At the HSE06 level, a near-interface N dangling bond back-bonded to two Si and one Ga for Si3N4 on polar GaN faces (1.3 Å into the amorphous Si3N4 from interface 1, the Ga face, (0001), of GaN against Si3N4, total charge 0, reaction: N-H + H′2 → N-H′ + HH′) (remark: one path at one site in one model; an end point may not be fully relaxed; more than one step, with one saddle converged; not checked against measurements) shows an energy of the activated complex (ref. charge-neutral passivated site alone and free H2) of 2.47 eV.
At the r²SCAN level, three-coordinated Si bonded to one Ge, one O and one Si near the interface of HfO2/SiO2 on Si0.75Ge0.25(001) biaxially strained to Si (0.6 Å into the Si0.75Ge0.25 from interface 1, the upper (001) face of Si0.75Ge0.25 against SiO2, total charge 0, reaction: Si-H + H′2 → Si-H′ + HH′) (remark: one path at one site in one model; more than one step, with one saddle converged; the same calculation in HSE06 missed its lab check) shows an energy of the activated complex (ref. charge-neutral passivated site alone and free H2) of 2.37 eV.